First-principles data

Crystal	Space group	Method	Remark	Maximum zone-center phonon frequency (no LO-TO splitting) [cm^-1]
NiSrTeO₆	P312, No. 149	MACE-MPA-0+D3(BJ) (machine-learned potential)	without LO-TO splitting	653
C₆H₁₈Si₂Po	C2/c, No. 15	PET-MAD-S 1.6+D3(BJ) (machine-learned potential)	without LO-TO splitting	3109
Ag₃LiNaKP₂	R3m, No. 160	PET-MAD-S 1.6+D3(BJ) (machine-learned potential)	without LO-TO splitting	354
Al₇Ti₂Pt₅	Cmmm, No. 65	EAM (force field)	doubtful: it relaxed to a cell whose proportions differ from the given one's by over 8%; without LO-TO splitting	306
Hg3Zn2S5	R3m	PET-MAD-S 1.6 (machine-learned potential)	without LO-TO splitting	329
CsGeO₆I	P312, No. 149	PBEsol	without LO-TO splitting	681
Ir₄Ta₄LaBa₃	I4mm, No. 107	PET-MAD-S 1.6 (machine-learned potential)	without LO-TO splitting	213
PbFeCa₂O₆	I4/m, No. 87	CHGNet 0.3.0 (machine-learned potential)	not the ground state; without LO-TO splitting	608